Simulation summary

crystal & system & theory & remark & result \\
\hline
Ti$_{3}$Se$_{4}$(10-10)/PbSe(110) stack & - & r2SCAN+rVV10 & this method failed a lab check: work of separation & work of separation (WoS) 0.95 J/m^2 \\
amorphous Zr$_{0.8}$Ba$_{0.2}$O$_{1.1}$N$_{0.47}$ gate dielectric on GaN & - & dielectric-dependent PBE0 & a learned potential made the glass & theoretical forbidden gap width of the dielectric 4.104 eV \\
MgO(100)/MoO$_{3}$(100) stack & - & r2SCAN+rVV10 & - & work of separation (WoS) 0.31 J/m^2; shortest nearest-neighbor distance across the interface 2.33 angstrom; interface dipole (ID) -1.32 eV \\
P63/mmc Pt2Si3(10-10) on I4mm Pb2ZrTiO6(110) [perovskite (100)] & - & r2SCAN+rVV10 with HSE06 band edges & this method failed a lab check: a barrier's change between two metals on one substrate & hole Schottky barrier 2.33 eV \\
crystalline NbZr on amorphous HfO2 with 7 O/nm² between them & - & DFT (r2SCAN) & a learned potential made the glass & vacuum work function of the separated metal slab 3.588 eV; W$_{sep}$ (unrelaxed) 2.705 J/m^2 \\
amorphous In0.7B0.3O1.09N0.27 on 4H-SiC & - & dielectric-dependent PBE0 & a learned potential made the glass & theoretical forbidden gap width of the dielectric 2.900 eV \\
WB$_{2}$/Ge(111) contact & - & r2SCAN with HSE06 band edges & this method failed its lab check & electron Schottky barrier 0.65 eV; hole Schottky barrier 0.01 eV \\
hexagonal CdS(10-10)/TcP$_{3}$(100) stack & - & r2SCAN+rVV10 with HSE06 band edges & - & valence band discontinuity ΔE$_{v}$ (positive if higher in CdS) -1.31 eV; conduction band discontinuity ΔE$_{c}$ (positive if higher in CdS) -0.07 eV \\
Zn substituting for Ga at the Au(001)/GaAs(001) interface & impurity sheet density 1.56×10¹⁴ cm⁻² & hybrid DFT (HSE06) & an idealized interface; the same calculation in r2SCAN failed its lab check on Si and Ge & relative energy (Ga site in bulk-like GaAs vs. main interface site) 0.87 eV; solute energy measured from the principal interface site (substitutional for Ga, third GaAs atomic plane) 0.34 eV; energy of the Ga-site substitutional defect in the first atomic layer on the GaAs side, relative to the primary interface site 0.00 eV \\
TaTe$_{2}$/β-Ga$_{2}$O$_{3}$(001) contact & - & r2SCAN with HSE06 band edges & this method failed its lab check & electron Schottky barrier 0.30 eV; hole Schottky barrier 3.88 eV \\
CaAg/β-Ga$_{2}$O$_{3}$(001) contact & - & r2SCAN with HSE06 band edges & this method failed its lab check & electron Schottky barrier 0.24 eV; hole Schottky barrier 3.95 eV \\
Pd$_{3}$B/Ga$_{2}$AsSb(001) contact & - & r2SCAN with HSE06 band edges & this method failed its lab check & electron Schottky barrier 0.22 eV; hole Schottky barrier 0.20 eV \\
SnO$_{2}$(110)/TeO$_{2}$(101) stack & - & r2SCAN+rVV10 with HSE06 band edges & - & valence band discontinuity ΔE$_{v}$ (positive if higher in SnO$_{2}$) -1.10 eV; conduction band discontinuity ΔE$_{c}$ (positive if higher in SnO$_{2}$) -2.37 eV \\
Ni$_{3}$Ge(110)/Pd$_{2}$Si(10-10) stack & - & r2SCAN+rVV10 & - & work of separation (WoS) 4.11 J/m^2; shortest nearest-neighbor distance across the interface 2.26 angstrom; work function difference (Ni$_{3}$Ge minus Pd$_{2}$Si) -0.14 eV \\
I-42d ZnGeAs2(100) on F-43m BeTe(100), fit 2 & - & r2SCAN+rVV10 with dielectric-dependent hybrid r2SCAN band edges & not checked against measurements & valence band discontinuity ΔE$_{v}$ (positive if higher in ZnGeAs$_{2}$) 0.21 eV; conduction band discontinuity ΔE$_{c}$ (positive if higher in ZnGeAs$_{2}$) -1.53 eV \\
In$_{0.4375}$Ga$_{0.5625}$As$_{0.875}$P$_{0.125}$/GaAs, (001) orientation, at the in-plane lattice constant of GaAs & - & HSE06 + SOC & - & conduction band discontinuity ΔE$_{c}$ (positive if higher in GaAs) 0.277 eV; valence band discontinuity ΔE$_{v}$ (positive if higher in In$_{0.4375}$Ga$_{0.5625}$As$_{0.875}$P$_{0.125}$) 0.106 eV; theoretical band gap E$_{g}$ of In$_{0.4375}$Ga$_{0.5625}$As$_{0.875}$P$_{0.125}$ 0.922 eV; theoretical band gap E$_{g}$ of GaAs 1.304 eV \\
Al3Sc(111) on Al2O3(11−20) (corundum structure) & - & r2SCAN+rVV10 with HSE06 band edges & - & electron Schottky barrier 2.87 eV \\
GaP(110)/Si$_{3}$Ge(112) [diamond structure (110)] stack, lattice match 3 & - & r2SCAN+rVV10 with dielectric-dependent hybrid r2SCAN band edges & this method missed its lab check & valence band discontinuity ΔE$_{v}$ (positive if higher in GaP) -0.72 eV; conduction band discontinuity ΔE$_{c}$ (positive if higher in GaP) 0.78 eV \\
AlN(0001)A/K$_{3}$Bi(0001) stack & - & r2SCAN+rVV10 & - & work of separation (WoS) 1.30 J/m^2; shortest nearest-neighbor distance across the interface 2.57 angstrom; interface dipole (ID) 1.69 eV \\
crystalline VZrC2 on amorphous HfO2 with 4.5 O/nm² between them & - & r2SCAN with HSE06 band edges & a learned potential made the glass; doubtful & hole Schottky barrier 4.21 eV \\
interface between crystalline Hf$_{3}$WC$_{4}$ and amorphous Al$_{2}$O$_{3}$, with 4.5 O/nm² at the interface & - & DFT (r2SCAN) & a learned potential made the glass & vacuum work function of the separated metal slab 4.778 eV \\
Bi(01-12)–monolayer MoS$_{2}$ interface & - & r2SCAN+rVV10 with HSE06 band edges & this method failed a lab check: a barrier's change between two contacts, against spectra & electron Schottky barrier 0.372 eV; hole Schottky barrier 1.705 eV \\
HfCo$_{2}$/AlGaN$_{2}$(10-10) contact & - & DFT (r2SCAN) & - & γ$_{int}$ 0.81 J/m^2 \\
CuAl/diamond(111) contact & - & r2SCAN with HSE06 band edges & this method failed its lab check & electron Schottky barrier 4.31 eV; hole Schottky barrier 0.99 eV \\
monolayer W$_{0.75}$Mo$_{0.25}$S$_{2}$ stacked on monolayer WSe$_{2}$ & - & r2SCAN+rVV10 with HSE06 band edges & - & conduction band discontinuity ΔE$_{c}$ (positive if higher in W0.75Mo0.25S2) -0.401 eV \\
NdCd(111)/Pd(111) stack & - & r2SCAN+rVV10 & - & work of separation (WoS) 3.75 J/m^2; shortest nearest-neighbor distance across the interface 2.67 angstrom; work function difference (NdCd minus Pd) -2.73 eV \\
YB12 on Ge(111) & - & r2SCAN with HSE06 band edges & this method failed its lab check & electron Schottky barrier 0.48 eV; hole Schottky barrier 0.18 eV \\
Cmcm Ta3N5(001) on R-3m CaCN2(01-12) & - & r2SCAN+rVV10 & - & work of separation (WoS) 1.40 J/m^2; shortest nearest-neighbor distance across the interface 2.20 angstrom; interface dipole (ID) 1.02 eV \\
P6222 TaGe2(0001) on R-3m Ca2PI(0001) & - & r2SCAN+rVV10 & - & shortest nearest-neighbor distance across the interface 2.88 angstrom; interface dipole (ID) 0.89 eV \\
CdS0.0625Te0.9375/MgTe on CdTe(110) & - & HSE06 + SOC & - & conduction band discontinuity ΔE$_{c}$ (positive if higher in MgTe) 1.088 eV; valence band discontinuity ΔE$_{v}$ (positive if higher in CdS$_{0.0625}$Te$_{0.9375}$) 0.652 eV; theoretical band gap E$_{g}$ of CdS$_{0.0625}$Te$_{0.9375}$ 1.151 eV; theoretical band gap E$_{g}$ of MgTe 2.891 eV \\
SrGa$_{4}$(101)/Pd$_{4}$Se(100) stack & - & r2SCAN+rVV10 & - & work of separation (WoS) 3.48 J/m^2; shortest nearest-neighbor distance across the interface 2.40 angstrom; work function difference (SrGa$_{4}$ minus Pd$_{4}$Se) -0.63 eV \\
Mo$_{5}$Si$_{3}$(110)/Bi$_{12}$GeO$_{20}$(100) stack & - & r2SCAN+rVV10 & this method failed a lab check: work of separation & work of separation (WoS) 1.95 J/m^2 \\